Simulation summary

## Cu$_2$PdSc$_8$ (#12), neutral Cu-on-Sc antisite defect (CuSc) (site 1 of 4), 33-atom cell, from the pure elements
r²SCAN+D3(BJ)-ATM results
defect formation energy: 0.29 eV